Computed values

Sn₂SiSe₄ [Cm, No. 8] by PET-OMAD-S (machine-learned potential) -> E_form -0.37 eV/atom
Zr3NbAl2C2 [P3m1] by r²SCAN+D3(BJ) -> E_form -0.73 eV/atom
Ba4Mg4SiGe3 [Pm] by MACE-MPA-0 (machine-learned potential) -> E_form -0.46 eV/atom
Zr₃CN₂ [P6̄m2, No. 187] by PET-OMat-S (machine-learned potential) -> E_form -1.42 eV/atom